an individual Na atom on the (111) surface of Pt was studied in transition-state theory on r²SCAN+rVV10 (remark: this method missed its lab check on barriers; the program warned about an electronic state; only a scale, as the barrier is under 3 kT), where its rate per path of hopping in the easiest direction (25 °C) equals 4.7e+11 s⁻¹, its rate per path of hopping in the easiest direction (100 °C) equals 5.9e+11 s⁻¹, its rate per path of hopping in the easiest direction (250 °C) equals 7.5e+11 s⁻¹ and its rate per path of hopping in the easiest direction (400 °C) equals 8.5e+11 s⁻¹.
Within transition-state theory on HSE06//r²SCAN+rVV10 with r²SCAN+rVV10's prefactor, a single Mg adatom on F-terminated Si(111) (one F per surface Si atom) (remark: the same calculation in r2SCAN+rVV10 missed its lab check on barriers; the program warned about an electronic state; an idealized termination) is found to have a rate per path of hopping in the easiest direction (25 °C) of 7.7e+09 s⁻¹, a rate per path of hopping in the easiest direction (100 °C) of 2.8e+10 s⁻¹ and a rate per path of hopping in the easiest direction (250 °C) of 1.2e+11 s⁻¹.
Within transition-state theory on RPBE with r²SCAN+rVV10's prefactor, a single Co adatom on the Al(111) surface whose outermost layer is one-quarter In (remark: not checked against measurements; the adatom is metastable, as it's lower once it enters or rearranges the surface; functionals disagree on its spin; the added element's arrangement is assumed) is found to have a rate per path of hopping in the easiest direction (25 °C) of 0.13 s⁻¹, a rate per path of hopping in the easiest direction (100 °C) of 66 s⁻¹, a rate per path of hopping in the easiest direction (250 °C) of 79000 s⁻¹ and a rate per path of hopping in the easiest direction (400 °C) of 4e+06 s⁻¹.
a single Au adatom on 3% biaxially tensile-strained Co(0001) was studied in transition-state theory on r²SCAN+rVV10 with RPBE's prefactor (remark: not checked against measurements), where its rate per path of hopping in the easiest direction (25 °C) equals 1.2e+10 s⁻¹ and its rate per path of hopping in the easiest direction (100 °C) equals 2.9e+10 s⁻¹.
Within transition-state theory on r²SCAN+rVV10, a single H adatom on monolayer h-BN (remark: this method missed its lab check on barriers; the prefactor is assumed, and may be tenfold off; only a scale, as the barrier is under 3 kT) is found to have a rate per path of hopping in the easiest direction (25 °C) of 6.2e+12 s⁻¹, a rate per path of hopping in the easiest direction (100 °C) of 7.8e+12 s⁻¹, a rate per path of hopping in the easiest direction (250 °C) of 1.1e+13 s⁻¹ and a rate per path of hopping in the easiest direction (400 °C) of 1.4e+13 s⁻¹.
an individual Y atom on the (110) surface of W was studied in transition-state theory on PBEsol with r²SCAN+rVV10's prefactor (remark: the same calculation in r2SCAN+rVV10 missed its lab check on barriers), where its rate per path of hopping in the easiest direction (25 °C) equals 1.4e+07 s⁻¹, its rate per path of hopping in the easiest direction (100 °C) equals 1.4e+08 s⁻¹, its rate per path of hopping in the easiest direction (250 °C) equals 2.1e+09 s⁻¹ and its rate per path of hopping in the easiest direction (400 °C) equals 9.5e+09 s⁻¹.
a single Co adatom on the Ru(0001) surface whose outermost layer is one-quarter Mg was studied in transition-state theory on RPBE with PBEsol's prefactor (remark: not checked against measurements; the added element's arrangement is assumed), where its rate per path of hopping in the easiest direction (25 °C) equals 2.9e-07 s⁻¹, its rate per path of hopping in the easiest direction (100 °C) equals 0.0022 s⁻¹, its rate per path of hopping in the easiest direction (250 °C) equals 57 s⁻¹ and its rate per path of hopping in the easiest direction (400 °C) equals 16000 s⁻¹.
Within transition-state theory on r²SCAN+rVV10, an individual Ni atom on the (100) surface of Ir (remark: this method missed its lab check on barriers; functionals disagree on its spin) is found to have a rate per path of hopping in the easiest direction (25 °C) of 0.00070 s⁻¹, a rate per path of hopping in the easiest direction (100 °C) of 1.0 s⁻¹, a rate per path of hopping in the easiest direction (250 °C) of 4100 s⁻¹ and a rate per path of hopping in the easiest direction (400 °C) of 410000 s⁻¹.